Computed values

DFT (r2SCAN) predicts that the neutral point defect V_O in pyrochlore Os2Pb2O7 has a change in net magnetic moment per vacancy of 0.00 μB. RPBE predicts that the (100) surface of Mn2AuTe6 in P21/c has an adsorption energy of atomic hydrogen at the GGA-RPBE level of 0.21 eV, a RPBE Ead(CO) of -0.38 eV and a ΔE(*H) − ΔE(*CO) (GGA-RPBE) of 0.59 eV. DFT (r2SCAN) predicts that the (111) surface of Sr2HfO4 in Pbam (remark: on (111), next to O and Sr) has an activation barrier Ea for dissociative adsorption of H2(g) calculated with the r2SCAN functional of 0.08 eV, a r2SCAN activation energy for dissociation of adsorbed H2 of 0.21 eV, an ETS for H2 dissociation in r2SCAN of 0.08 eV and an adsorption energy ΔE_ads of H2 dissociated into neighboring fragments, calculated with r2SCAN of -0.22 eV. r2SCANh gives PbGe7Si8S32 in P-4 a calculated band gap with SOC of 2.52 eV, a volumetric mass density of 2.89 g cm⁻³ and a decomposition energy (negative if stable) of 41 meV/atom.